Computed values

- GaAs(100)-(2×2), ending in As dimers with one H each, surface As atom (bonded to 2 Ga and As; 0.2 Å below the adsorbate-free surface's top heavy atom) beside reacted SiMe3(NMe2) (turned into C5H16NSi (with H from the slab, with no bond to the surface)), 0.78 nm⁻² coverage: PBEsol ΔSCF on r2SCAN+rVV10 geometries (remark: its lab check passed, but had no case like this; its calibration, in a metal, may not carry over; other products may be lower) As 3d5/2 binding energy (referenced to the vacuum level of the adsorbate-free surface, calibrated to one measured line) 45.32 eV